Computed values

## UHg₂Cs₂Cl₆ (space group C2/m, No. 12)
r2SCAN+rVV10 results
formation energy from the elements: -1.81 eV per atom

## Sr3Cu2O7 (space group I4/mmm)
r²SCAN results
formation energy from the elements: -1.81 eV per atom